{"formula": "ordered Ga0.5Al0.5Sb", "sg": "Cm", "xc": "DFT (LDA)", "remark": "doubtful: the gap is so narrow that the bands may be inverted", "average electron effective mass [m0]": 0.07}
{"formula": "In4Ga2P5As", "sg": "Pm", "case": "-2% (100) biaxial strain", "xc": "PET-OMAD-S (machine-learned potential)", "ΔE vs. the undeformed cell [meV atom⁻¹]": 5.647, "mean biaxial stress (tension positive) [GPa]": -1.911}
{"formula": "Eu2MgO3", "sg": "Immm", "xc": "DFT (PBEsol)", "lattice parameter along the a axis [Å]": 3.282, "unit-cell edge length b [Å]": 4.855, "c-axis length [Å]": 10.24, "ρ_calc [g cm⁻³]": 7.659, "average nearest-neighbour interatomic distance [Å]": 2.283, "distance from europium to the closest atom in its first coordination shell [Å]": 2.379}
{"formula": "W4GaAlC2", "sg": "P-6m2", "xc": "SCAN", "density of states within about 0.2 eV of the Fermi energy [states/eV per atom]": 0.512}